compound & space group & system & functional & result \\
\hline
GaAs & F-43m & Si on As's site at the As core of the perfect 60° dislocation, Burgers vector 1/2⟨110⟩, line along ⟨110⟩, glide plane (111), core structure: glide set, with a 5/7 ring and a single period, one defect per 16.0 Å of line & r2SCAN meta-GGA & d_min(Si–X) in bulk, X = any neighboring atom, charge state -1 2.37 angstrom; net charge on the silicon atom from Löwdin population analysis, for the bulk defect with total charge -1 -0.07 e \\
InP & F-43m & Si on In's site at the In core of the perfect 60° dislocation, Burgers vector 1/2⟨110⟩, line along ⟨110⟩, glide plane (111), core structure: glide set, with a 5/7 ring and a single period, one defect per 16.7 Å of line & r2SCAN meta-GGA & nearest-neighbor distance of Si at the dislocation core, charge state +1 2.26 angstrom; Löwdin Q(Si), core site, charge state +1 0.49 e; distance from the dislocation core center to the most stable site, q = +1 4.7 angstrom; excess Voronoi volume of its most stable site in the clean dislocation core, for charge state +1 -5.2 % \\